DFT results

r2SCAN+rVV10 predicts that a cubic YB$_{12}$(110)/cubic GeTe(110) stack (remark: this method failed a lab check: work of separation) has a work of separation (WoS) of 1.63 J m-2. r2SCAN+rVV10 gives an orthorhombic Pd$_{2}$B(101)/hexagonal ZnO(11$\bar{2}$0) stack (remark: this method failed a lab check: work of separation) a work of separation (WoS) of 1.45 J m-2. r2SCAN+rVV10 gives TiSi(110) (FeB structure) with a Pb(111) overlayer an interfacial cleavage energy of 1.22 J m-2, a metal–substrate work of adhesion W$_{a}$ (not exceeding 2σ_metal) of 0.93 J m-2, a wetting angle of 0 degrees and an interfacial distance of 2.11 angstrom. r2SCAN+rVV10 predicts that a hexagonal CuS(0001)/tetragonal WSi$_{2}$(001) stack has a work of separation (WoS) of 1.90 J m-2, a minimum atom–atom distance between film and substrate of 2.24 angstrom and a junction contact potential of 1.03 eV. r2SCAN+rVV10 predicts that P63/mmc Ti2GaN(0001) on Pm-3m HoTl(111) has a work of separation (WoS) of 2.90 J m-2, a minimum atom–atom distance between film and substrate of 2.90 angstrom and a junction contact potential of 0.70 eV. r2SCAN+rVV10 predicts that a tetragonal Nb$_{3}$Si(100)/scheelite CaWO$_{4}$(001) stack (remark: this method failed a lab check: work of separation) has a work of separation (WoS) of 1.80 J m-2. r2SCAN+rVV10 predicts that P-3m1 SrZn2As2(0001) on Pnma GeSe(001) has a work of separation (WoS) of 0.42 J m-2, a minimum atom–atom distance between film and substrate of 2.36 angstrom and an interfacial dipole shift of 0.14 eV. r2SCAN+rVV10 predicts that a tetragonal V$_{8}$N(100)/trigonal SrMg$_{2}$N$_{2}$(10$\bar{1}$1) stack (remark: this method failed a lab check: work of separation) has a work of separation (WoS) of 2.41 J m-2.